DFT results

Pnma SrSnO3(001) on Cmce P(010) / r²SCAN+rVV10 / W_sep 0.55 J m⁻² / interface dipole (ID) 0.11 eV
P-3m1 SrMg2N2(10-11) on P41212 SiO2(001) / r²SCAN+rVV10 / W_sep 1.83 J m⁻² / interface dipole (ID) -3.76 eV
NbP(001) [I4_1md] with a CuMnAs(001) [P4/nmm] overlayer / r²SCAN+rVV10 (remark: the work of separation and contact potential missed their lab checks) / W_sep 2.56 J m⁻² / minimum distance across the interface d_min 2.21 Å / contact potential V_c 0.19 eV
Pb2ZrTiO6(100) [I4mm] [perovskite (110)] with a Ca3PN(110) [Pm-3m] overlayer / r²SCAN+rVV10 / W_sep 1.14 J m⁻² / interface dipole (ID) -0.70 eV
NbAs(001) [I4_1md] with a ZrW2(100) [Fd-3m] overlayer / r²SCAN+rVV10 (remark: the work of separation and contact potential missed their lab checks) / W_sep 3.35 J m⁻² / contact potential V_c -0.27 eV
Ag(001) coating on layered boron nitride-type BN(0001) / r²SCAN+rVV10 (remark: this method failed its lab check) / W_sep 0.46 J m⁻² / work of adhesion W_ad (at most 2γ_metal) 0.46 J m⁻² [expt.: Ag on BN (cubic): work of adhesion 0.18 J/m² (polycrystal, liquid metal, high pressure high temperature contact, from solidified droplets, wetting angle)]
SiO2(01-11) [P3_221] with a TiW(100) [Fd-3m] [bcc (100)] overlayer / r²SCAN+rVV10 (remark: this method failed a lab check: work of separation) / W_sep 2.01 J m⁻²
I-42d CuInTe2(001) on F-43m InAs(100), fit 2 / r²SCAN+rVV10 / W_sep 1.48 J m⁻² / interfacial dipole step Δ_dip -0.10 eV